Calculated properties

AsTaSe$_{4}$, free-standing 2D crystal
functional: DFT (r2SCAN)
mean 2D Young's modulus: 46.46 N/m

WS$_{2}$, free-standing 2D crystal
functional: SCAN
mean 2D Young's modulus: 152.4 N/m

CdH$_{2}$O$_{2}$, free-standing 2D crystal
functional: DFT-PBEsol
mean 2D Young's modulus: 34.98 N/m

SnSe, free-standing 2D crystal
functional: PET-MAD-S 1.6 (machine-learned potential)
remark: doubtful: the cell's symmetry or starting geometry may have kept it from a lower structure
mean 2D Young's modulus: 44.71 N/m

Sb$_{2}$Te$_{3}$, free-standing 2D crystal
functional: DFT-PBE
mean 2D Young's modulus: 55.45 N/m

WTe$_{2}$, free-standing 2D crystal
functional: DFT (r2SCAN)
mean 2D Young's modulus: 92.09 N/m

InSe, free-standing 2D crystal
functional: DFT-PBE
mean 2D Young's modulus: 47.13 N/m

BiSbSeTe$_{2}$, free-standing 2D crystal
functional: DFT-PBE
mean 2D Young's modulus: 56.41 N/m